DFT results

HfZrTiSe₅S (No. 8) by rVV10 (remark: doubtful: the cell and its end members may not have kept one structure) -> alloy formation enthalpy from the Cm parent compounds HfZrTiS₆ and HfZrTiSe₆ 4.971 meV/atom
HfZrTiSeS5 (Cm) by HSE06+D3(BJ) (remark: doubtful: the cell and its end members may not have kept one structure) -> alloy formation enthalpy from the Cm parent compounds HfZrTiS₆ and HfZrTiSe₆ 2.528 meV/atom